DFT (r2SCAN) run on eitelite MgNa2C2O6, point defect Cl_{O}, 1 out of 24 finished: cell parameter a = 5.036 angstrom, length of lattice vector c = 16.80 angstrom, average distance from the impurity site to its closest neighbour = 2.423 angstrom, volume change per atom = 6.867 %
DFT-PBEsol run on BaPd2PAs (P4/mmm), neutral P vacancy, 30-atom cell, from the pure elements finished: defect formation energy = 1.68 eV
DFT-PBE run on tetragonal BiNa (P4/mmm) finished: near-Fermi-level density of states (DOS, window half-width ≈ 0.4 eV) = 0.395 states/eV per atom
HSE06@PBE run on Hf2ZrS4Se2 (C2/m), sheet, 2 layers finished: electron affinity χ = 4.73 eV
hybrid DFT (HSE06) run on SnO2 (P3221), (0001) surface, 8.3 Å film finished: electron affinity χ = 5.22 eV [measured: SnO2 (P42/mnm): electron affinity = 4.8 eV]
DFT (r2SCAN) run on PtAu (R-3m) finished: near-Fermi-level density of states (DOS, window half-width ≈ 0.4 eV) = 0.623 states/eV per atom
DFT-PBE run on rhombohedral Cu3AgPt (R3m), (11-20) slab, 6.8-Å-thick slab finished: theoretical E_gap = 0.00 eV
DFT-PBE run on monoclinic MgSiO3 (C2/m), (001) slab, 5.6-Å-thick slab finished: mean NN distance = 1.698 angstrom, separation of the film's two opposite outermost atomic planes = 4.332 angstrom, minimum distance between any two atoms = 1.592 angstrom
PET-OMat-S (machine-learned potential) run on monoclinic ordered Si1.5Ge0.5C (P21), point defect P_{Ge}, 1 out of 4 finished: substitution energy = -0.61 eV
DFT-PBEsol run on fluorite-type CoSi2, (111) slab, 18.4-Å-thick slab finished: E_vac − E_F = 5.17 eV [measured: CoSi2 (Fm-3m): work function = 4.55 eV (polycrystal)]
hybrid DFT (HSE06) run on Sn3GeO8 (P2/m) finished: theoretical E_gap = 2.68 eV
DFT (r2SCAN) run on trigonal Cd6SeSTe4 (P3) finished: hole effective mass m_h* harmonically averaged over directions = 0.253 m_e, mixing energy relative to Cd3SeTe2 and Cd3STe2 in the P31m structure = -0.541 meV per atom